{"compound": "tetragonal Y2CuS4", "space_group": "I4/mmm", "method": "SevenNet-0 (machine-learned potential)", "elastic tensor component C11 [GPa]": 170.8, "elastic tensor component C12 [GPa]": 50.05, "elastic tensor component C13 [GPa]": 62.10, "elastic tensor component C33 [GPa]": 168.7, "elastic tensor component C44 [GPa]": -241.5}